Compound; Symmetry; Case; Theory; Mean outward shift of the defect site's first shell of neighbours [Å]; Largest shift of a host atom [Å]
orthorhombic PdSe2; Pbca; neutral Pd-on-Se antisite, 24-atom cell; rVV10; 0.034; 0.159
BaHfCCl; No. 160; neutral Cl-on-C antisite (Cl_C), 28-atom cell; PBE; 0.360; 0.360